PET-MAD-S 1.6 (machine-learned potential) predicts that HfPt2 (No. 139) has a lowest zone-center optical phonon frequency (negative if imaginary) of 84.20 cm⁻¹.
PBEsol+D3 gives LiCa2SbO (No. 123) a lowest zone-center optical phonon frequency (negative if imaginary) of 125.5 cm⁻¹.
LDA predicts that C54 titanium digermanide (-0.5% uniaxial deformation along [001]) has a lowest zone-center optical phonon frequency (negative if imaginary) of 92.17 cm⁻¹.
r²SCAN predicts that Nb3VMo4 (P4/mmm) has a lowest zone-center optical phonon frequency (negative if imaginary) of 53.81 cm⁻¹.
PET-OMat-S (machine-learned potential) gives CaPdGa2Pb (No. 107) a lowest zone-center optical phonon frequency (negative if imaginary) of 51.45 cm⁻¹.
r²SCAN predicts that SrNi2Si2 (No. 139) has a lowest zone-center optical phonon frequency (negative if imaginary) of 118.7 cm⁻¹.
MACE-MPA-0 (machine-learned potential) predicts that MgAg2PbSe4 (No. 121) has a lowest zone-center optical phonon frequency (negative if imaginary) of 32.56 cm⁻¹.
HSE gives NbVB2 (No. 38) a lowest zone-center optical phonon frequency (negative if imaginary) of 249.0 cm⁻¹.
r²SCAN gives delafossite LaCuO2 (No. 166) ((0001) plane strained biaxially by +2.4%, remaining dimensions unchanged) a lowest zone-center optical phonon frequency (negative if imaginary) of 107.3 cm⁻¹.
HSE gives chalcopyrite copper gallium disulfide ((001) plane strained biaxially by -1.5%) a lowest zone-center optical phonon frequency (negative if imaginary) of 81.56 cm⁻¹.
GGA-PBEsol gives ordered Cd0.5Hg0.5Te (No. 122) a lowest zone-center optical phonon frequency (negative if imaginary) of 24.36 cm⁻¹ and a c-axis lattice thermal conductivity at room temperature of 1.686 W/(m K).
rVV10 gives LaPtI (No. 164) ((0001) plane strained biaxially by +0.75%) a lowest zone-center optical phonon frequency (negative if imaginary) of 43.91 cm⁻¹.